Calculated properties

## Y3AlO6 [Cm], (010) surface, 6.9 Å film
PET-OMAD-S (machine-learned potential) results
surface energy: 0.83 J/m²

## hcp zinc metal, (10-10) facet, d_slab = 13.6 Å
LDA results
remark: doubtful: it includes the strain energy of another functional's geometry
surface energy: 1.57 J/m²
observed: Zn (hcp, P63/mmc): mean surface energy = 0.8 J/m²

## α-HAlO2, (010) facet, d_slab = 4.3 Å
PBEsol results
surface energy: 1.82 J/m²
observed: HAlO2 (boehmite, Cmcm): mean surface energy = 0.5 J/m²

## Ti4AgCu [P4/mmm], (110) surface, 6.2 Å film
r2SCAN+rVV10 results
remark: doubtful: it includes the strain energy of another functional's geometry
surface energy: 2.34 J/m²

## tetragonal KIn2Ga2 [I4/mmm, No. 139], (100) facet, d_slab = 4.6 Å
PBE results
remark: doubtful: it includes the strain energy of another functional's geometry
surface energy: 0.40 J/m²

## cubic elemental ruthenium (Ru) [Fm-3m, No. 225], (111) facet, d_slab = 11.0 Å
PBEsol results
remark: doubtful: it includes the strain energy of another functional's geometry
surface energy: 2.71 J/m²

## B1 indium mononitride, (001) facet, d_slab = 11.8 Å
PBE results
surface energy: 0.75 J/m²

## orthorhombic CoPt2Ni2 [Imm2, No. 44], (010) facet, d_slab = 5.4 Å
r2SCAN results
remark: doubtful: it includes the strain energy of another functional's geometry
surface energy: 2.19 J/m²

## β-tin elemental silicon [I4_1/amd, No. 141], (110) facet, d_slab = 8.5 Å
SCC-DFTB (tight binding) results
surface energy: 1.03 J/m²
observed: Si (Fd-3m): surface energy = 1.81 J/m² (single crystal, (110) face, double cantilever beam)

## hexagonal germanium(II) telluride (GeTe) [P6_3/mmc, No. 194], (10-10) facet, d_slab = 14.7 Å
PBE results
remark: doubtful: it includes the strain energy of another functional's geometry
surface energy: 0.24 J/m²

## fcc cobalt metal, (111) facet, d_slab = 12.2 Å
PBE results
surface energy: 2.07 J/m²
observed: Co (Fm-3m): mean surface energy = 2.282 J/m² (high temperature, near melting point)

## orthorhombic ordered Hf0.5Ti1.5N [Amm2, No. 38], (010) facet, d_slab = 6.9 Å
PET-OMAD-S (machine-learned potential) results
surface energy: 2.10 J/m²

## hexagonal molybdenum monophosphide (MoP) [P-6m2, No. 187], (11-20) facet, d_slab = 11.3 Å
PBE results
surface energy: 2.37 J/m²

## AgCu2Sn [P21/m], (010) surface, 8.9 Å film
MACE-MPA-0 (machine-learned potential) results
surface energy: 0.68 J/m²

## monoclinic TaGeSi [C2, No. 5], (001) facet, d_slab = 6.7 Å
PET-OMat-S (machine-learned potential) results
surface energy: 1.70 J/m²

## tetragonal IrPt3 [P4/mmm, No. 123], (110) facet, d_slab = 4.0 Å
PET-OMat-S (machine-learned potential) results
surface energy: 2.01 J/m²